Computed values

* cubic Ga1 P1 (#216), P-site Si at the 90° Ga-core Shockley partial, Burgers vector 1/6⟨112⟩, line along ⟨110⟩, glide plane (111), core structure: glide set, with the double-period reconstruction, one defect per 15.4 Å of line: r²SCAN (remark: this method missed its lab check in Si; includes the potential of a charged line, which depends on the cell) dislocation binding energy for a Fermi level 0.45 eV above the valence band maximum, positive if attractive 0.97 eV, dislocation binding energy for a Fermi level 1.27 eV above the valence band maximum, positive if attractive 0.22 eV
* La-substituted Pbca HfO2 (6.25% of cation sites) carrying both compensating (1.56%) and uncompensated (3.12%) vacancies on the O sublattice, stress-free, one quasi-random Hf30La2O61 cell: HSE06 on r2SCAN+rVV10 geometries (remark: not checked against measurements) calculated electronic band gap (counting any defect levels) 1.17 eV
* α-cristobalite SiO2(101) surface with 4.9 single silanol groups per nm², C atom (in a molecule with no bond to the surface; bonded to H and 2 C; one of 5 alike) of intact adsorbed SiPh(OMe)3, coverage 0.61 per nm²: HSE06 ΔSCF on r2SCAN+rVV10 geometries (remark: not checked against measurements) core-level C 1s binding-energy shift (relative to C bonded to H and 2 C in gaseous SiPh(OMe)3, a mean over 5 such atoms) 0.83 eV
* second transition state in the aqueous cleavage of the Ge-F bond of Ge(OH)3-F by HF with H3O⁺, 3 further explicit waters, etchant at 1 mol/L, its parts already together, associative path; at this point: Ge-F breaks and H transfer: B3LYP-D4/C-PCM Ge–F(leaving group) distance 2.575 Å, imag. freq. (abs. value) 82 1/cm
* elementary step Al(CH3)3I(ads) + Cu(ads) → Al(CH3)2I(ads) + Cu(CH3)(ads) on η2-CuAl(001) (Al/Cu termination, axes b < c < a): r2SCAN+rVV10//rev-vdW-DF2 (remark: this method puts whole depositions too far uphill) reaction energy E_rxn, non-interacting separate adsorbates -1.07 eV
* zinc-blende GaSb (#216), hydrogen on the antimony site, neutral, H relaxed off the site, like an interstitial beside a vacancy: r2SCAN + T-matrix and Boltzmann transport (remark: this method missed its lab check; rough, as it's largely extrapolated to long waves; rough, as an atom is too loosely held to be harmonic) κ_L at 300 K with 1 × 10²¹ defects/cm³ 2.60 W/(m K)
* γ-InSe (R3m) with As on 2% of the Se sites (3.4×10²⁰ cm⁻³), bulk layered crystal, periodic array of neutral dopants, site beside 3 In (in its layer's lower half, along z), at the undoped r2SCAN+rVV10 lattice, site symmetry 3m, no spin-orbit coupling: TASK on r2SCAN+rVV10 geometries (remark: the same calculation in HSE06 missed its lab check; another form is close in energy, and other methods may prefer it) calculated band gap change of the undoped host at the same hole concentration in a jellium background 0.011 eV, increase in the optical gap ΔE_g,opt (undoped host, equal hole density in jellium) 0.478 eV, optical effective mass for the same hole doping modelled by a uniform neutralising background instead of dopants 0.528 m0, unscreened plasmon energy of the undoped host at matched hole density in a homogeneous neutralizing background 0.942 eV
* hexagonal Nb1 Si2 (#180), oxygen trapped by the niobium vacancy: r²SCAN (remark: not checked against measurements) base-10 logarithm of the number of vacancies per host atom needed to bind half of the oxygen atoms at 100 °C -22.3, base-10 logarithm of the number of vacancies per host atom needed to bind half of the oxygen atoms at 400 °C -12.7, base-10 logarithm of the number of vacancies per host atom needed to bind half of the oxygen atoms at 800 °C -8.2
* the gas-phase protolysis AlH(CH3CH(CH3)O)(CH3) + H2 → AlH2(CH3CH(CH3)O) + CH4: transition-state theory with Eckart tunneling on ωB97M-V//ωB97X-D3(BJ) (remark: this method missed its lab check on rates) log10 of the high-pressure-limit rate constant (cm³ molecule⁻¹ s⁻¹) at 100 °C -30.3, log10 of the high-pressure-limit rate constant (cm³ molecule⁻¹ s⁻¹) at 200 °C -26.6, log10 of the high-pressure-limit rate constant (cm³ molecule⁻¹ s⁻¹) at 300 °C -24.0, log10 of the high-pressure-limit rate constant (cm³ molecule⁻¹ s⁻¹) at 400 °C -22.2
* orthorhombic Mo1 N1 (#62), tin on the molybdenum site: RPBE on r2SCAN geometries (remark: not checked against measurements; the perfect host can distort, which makes this less sure) solution energy of Sn relative to bulk Sn and bulk Mo 4.09 eV
* InGaZnO4 (amorphous), reaction In-O + NH3 → In-NH2 + H-O of one molecule with one In-O bond, at one 2.12 Å bond picked for a low transition state, with the attacked In bonded to 6 O, and the leaving O to 1 Zn and 2 In at angles of 116° and 138° to the bond, with the molecule beside it, before it reacts: r2SCAN+rVV10 (remark: a learned potential made the glass; other bonds change too) In–O distance for the scissile bond (attacked to departing atom) 2.20 Å, distance of the molecule's nitrogen atom from the attacked indium atom 2.98 Å, separation between the incoming molecule's N and the transferred H 1.02 Å, O···H distance (leaving atom to transferred atom) 2.39 Å
* SiH2I2* → SiH2I* + I* on F-precovered, Si-terminated Mo3Si(110) (14.8 F/nm²), 1.35 nm² cell: harmonic transition-state theory on rev-vdW-DF2 (remark: this method missed its lab check on clean surfaces' barriers; the surface itself rearranges; the layer rearranges into a lower form than its reference; an adsorbed state may be short-lived; it may split as it lands; the layer has a lower arrangement that the search missed; counts from the reactant's rearranged layer; the top may be too high, as its layer is in a higher form than the reactant's; may include a further rebuilding of the surface; only an estimate, as no saddle converged) log10 k_f(200 °C) in s⁻¹ -12.1, log10 k_f(300 °C) in s⁻¹ -8.0, log10 k_f(400 °C) in s⁻¹ -5.1
* amorphous HfO2 film on amorphous In3GaZn2O8, Hf atom (bonded to 7 O at 2.05 to 2.32 Å; bonded to the added O; 3.2 Å into the amorphous HfO2 from the interface) at interstitial O (charge 0; 2.8 Å into the amorphous HfO2 from the interface) in a stack: r2SCAN ΔSCF on HSE06 geometries (remark: atoms' shifts narrowly missed their lab check; one small model of the interface; includes a wider rearrangement of the stack; atoms move off their sites; the frozen core made Hf's shifts 21% too large in test molecules) XPS binding-energy shift of Hf 4f from the same atom's defect-free value -0.05 eV
* rutile SnO2, cadmium on the tin site, net spin 1 μB at charge -1 and 0 μB at charge -2: r2SCAN + one-dimensional multiphonon theory with HSE06 coupling (remark: such values missed their lab check badly, and real capture can be far faster) σ_n(T = 300 K) for direct multiphonon capture of an electron at a defect of charge -1 4.5e-18 cm²
* α-Al2O3 (0001) (hydroxylated, bridging OH: 15.3 nm⁻²), C atom (bonded to O and 2 C; one of 6 alike) of intact adsorbed In(acac)3, coverage 0.73 per nm²: HSE06 ΔSCF on r2SCAN+rVV10 geometries (remark: its lab check passed, but had no case like this; less sure, as electrons probably drifted into a level that the hole pulls down) C 1s binding energy (referenced to the vacuum level of the adsorbate-free surface, calibrated to one measured line) 291.57 eV
* additional niobium atom in the amorphous Ta40W35Si25 matrix, relaxed from the largest voids, mean over sites: RPBE on r2SCAN geometries (remark: the same calculation in r2SCAN missed its lab check; a learned potential made the glass; some hops don't start from their lowest state; the glass settled further at some sites; single hops understate the barrier to diffusion) minimum migration energy for one hop 1.86 eV, dissolution energy at the saddle point of the lowest-barrier hop, relative to bulk Nb 3.08 eV